{"compound": "the reaction Al(CH3CH(CH2)CH3)2* + RuCl4* → Al(CH3CH(CH2)CH3)2Cl* + RuCl3* on Al/Ru-terminated RuAl(110)", "method": "rev-vdW-DF2", "remark": "this method puts whole depositions too far uphill", "reaction energy with each species adsorbed separately [eV]": 0.15}
{"compound": "β-Si3N4(0001) with 6.0 NH2/nm² and 6.0 NH/nm²", "system": "band of the twist of CH2 bonded to C and N (the higher in wavenumber of 2 such; one mode per cell) at the reacting site before the step N-Hf(NH2)(NEtMe)2* + NH3 → N-Hf(NH2)2(NEtMe)* + HNEtMe (earlier: Hf(NEtMe)4 binds at N-H and loses NEtMe as HNEtMe, then NH3 replaces the grafted group's NEtMe with NH2, releasing HNEtMe), simulation cell of 1.5 nm²", "method": "r2SCAN+rVV10", "remark": "such values missed their lab check in r2SCAN+rVV10", "vibrational frequency in the harmonic approximation [cm⁻¹]": 1331}
{"compound": "wurtzite AlN", "system": "Ru_Al center, charge state -2, 3 unpaired electrons, free-carrier scattering neglected, defect concentration 1 × 10²⁰ cm⁻³", "method": "PBEsol (partly with r2SCAN force constants) + T-matrix and Boltzmann transport", "remark": "the same calculation in r2SCAN missed its lab check on dopants that give free carriers; the defect's scattering is probably a little low; leaves out scattering by the defect's spin or reorientation", "κ_lat perpendicular to c at room temperature [W/(m·K)]": 96.5, "lattice contribution to the thermal conductivity in the c direction at room temperature [W/(m·K)]": 97.7}
{"compound": "Pd in place of one N atom 2.1 Å below the TiN(100) surface", "method": "r2SCAN+rVV10 on rescaled rev-vdW-DF2 geometries", "remark": "the same calculation in rev-vdW-DF2 missed its lab check on pure metals", "defect formation energy of substitutional Pd at N site, referenced to elemental solid Pd and gaseous NH3 minus 3/2 H2 [eV]": 6.40, "segregation energy relative to the equivalent site 4.3 Å below the surface (negative if this site is favored) [eV]": -0.13}